Simulation summary

Within r²SCAN+U, FeOs2O6 (C2) is found to have a V/N of 10.4 Å3/atom.

CrTiO(PO₄) (C2/c) was studied in DFT-r2SCAN, where its V/N equals 11.3 Å3/atom.